DFT results

According to AM05, ordered SrSn<sub>0.75</sub>Si<sub>0.25</sub> (No. 25) has a density of states within about 0.2 eV of the Fermi level of 0.453 states/eV per atom.
At the r2SCAN level, TiPtRu2 (P21/m) shows a density of states within about 0.2 eV of the Fermi level of 0.929 states/eV per atom.
According to vdW-DF-C09, Ba<sub>2</sub>Rh<sub>2</sub>Zn (No. 166) (-0.8% (10-10) biaxial strain) has a density of states within about 0.2 eV of the Fermi level of 0.928 states/eV per atom.
At the MS-B86bl level, BaAg2As2 (I4/mmm) shows a density of states within about 0.2 eV of the Fermi level of 0.378 states/eV per atom.
According to WC, NaNi<sub>2</sub>AlSe<sub>4</sub> (No. 121) has a density of states within about 0.2 eV of the Fermi level of 0.358 states/eV per atom.
According to HSE06, HgSnBi<sub>2</sub> (No. 59) has a density of states within about 0.2 eV of the Fermi level of 0.406 states/eV per atom.
At the PBEsol level, Ag7In (Fm-3m) shows a density of states within about 0.2 eV of the Fermi level of 0.206 states/eV per atom.
At the BEEF-vdW level, Au6In2Ag (C2/m) shows a density of states within about 0.2 eV of the Fermi level of 0.272 states/eV per atom.
According to r2SCAN, Sr<sub>2</sub>CuPd<sub>3</sub>P<sub>4</sub> (No. 115) (under biaxial strain of +3% in the (001) plane, other dimensions fixed) (remark: doubtful) has a density of states within about 0.2 eV of the Fermi level of 0.401 states/eV per atom and an energy relative to the unstrained cell of 20.31 meV/atom.
At the PBEsol level, WRu<sub>2</sub>Ni<sub>3</sub>Al<sub>4</sub> (No. 99) shows a density of states within about 0.2 eV of the Fermi level of 0.610 states/eV per atom.
At the HSE06+D3(BJ) level, IrSe<sub>2</sub> (No. 166) (remark: doubtful: the average over energy may be far from the value at the Fermi level itself, and can even change the other way) shows a density of states within about 0.2 eV of the Fermi level of 0.625 states/eV per atom.
According to LDA+SOC, TiRuNi<sub>2</sub>Ge<sub>2</sub> (No. 99) has a density of states within about 0.2 eV of the Fermi level of 1.095 states/eV per atom.